At the vdW-DF3-opt2 level, a (0 0 1) slab of orthorhombic ZrCuSi (zirconium copper silicide) in Pnma (14.4 Å film) shows a density of states within about 0.2 eV of the Fermi level of 0.673 states/eV per atom.